DFT results

| Compound | Symmetry | System | Theory | Result |
|---|---|---|---|---|
| nickel gallium silicide (Ni₆GaSi) | P4/mmm, No. 123 | - | optB88-vdW | density of states within about 0.2 eV of the Fermi level 0.920 states/eV per atom |
| intermetallic W₇Mo | P4̄m2, No. 115 | ε_[110] = -1.5%, uniaxial | TPSS | density of states within about 0.2 eV of the Fermi level 0.335 states/eV per atom |
| intermetallic Au₄Zn | R3̄m, No. 166 | - | DFT-PBE | density of states within about 0.2 eV of the Fermi level 0.300 states/eV per atom |
| zirconium nitride (ZrN) | P6₃/mmc, No. 194 | relaxed from P3̄m1 | DFT-PBEsol | density of states within about 0.2 eV of the Fermi level 0.261 states/eV per atom; energy relative to the rocksalt structure 48.33 meV/atom |
| C15 TiCo₂ | Fd3̄m, No. 227 | - | DFT-PBEsol | density of states within about 0.2 eV of the Fermi level 1.360 states/eV per atom |
| intermetallic BaAlSn | P6̄m2, No. 187 | - | DFT-PBEsol | density of states within about 0.2 eV of the Fermi level 0.521 states/eV per atom; mean Fermi velocity 4.853 10⁵ m/s; shear modulus (Hill average) 30.11 GPa; Young's modulus (Hill average) 72.64 GPa; elastic constant C11 95.77 GPa; elastic constant C12 31.28 GPa |
| B2 NiGa | Pm3̄m, No. 221 | (110) in-plane biaxial strain of -3%, no out-of-plane cell relaxation | DFT (LDA) | density of states within about 0.2 eV of the Fermi level 0.378 states/eV per atom; mean Fermi velocity 7.936 10⁵ m/s; energy relative to the unstrained cell 32.73 meV/atom; mean in-plane stress, positive in tension -16.26 GPa |
| molybdenum tantalum sulfide (MoTaS₄) | P6̄m2, No. 187 | at the lattice parameters of MoReS₄ | DFT (LDA) | density of states within about 0.2 eV of the Fermi level 0.391 states/eV per atom |